First-principles data

Q: What does DD-PBE0 on HSE06 geometries give for Ir in an interstitial position in alpha-GaN (charge +2, spin 1/2, about Cs symmetry, nucleus: Ir with 3 N at 1.74 to 2.18 Å and 4 Ga at 2.33 to 2.73 Å, part of the defect and with the most spin) (remark: transition-metal guests' couplings missed their lab check; this charge is never the stable one; much of the isotropic part may be the PAW potential's error; the PAW potential made test molecules' isotropic parts too large; the orbital term is left out, and may be large; the isotropic part lacks core polarization)?
A: The ¹⁹³Ir isotropic hyperfine parameter a is -17.0 MHz.

Task: estimate the HSE06 result for an Ir atom occupying a Ti lattice site in rutile (TiO2) (charge +2, spin 3/2, about D2h symmetry, nucleus: Ir with 6 O at 1.89 to 1.94 Å, part of the defect and with the most spin) (remark: transition-metal guests' couplings missed their lab check; much of the isotropic part may be the PAW potential's error; the PAW potential made test molecules' isotropic parts too large; the orbital term is left out, and may be large; the isotropic part lacks core polarization; in a test radical the isotropic part was over 25% off the all-electron value).
Answer: ¹⁹³Ir isotropic hyperfine parameter a -72.6 MHz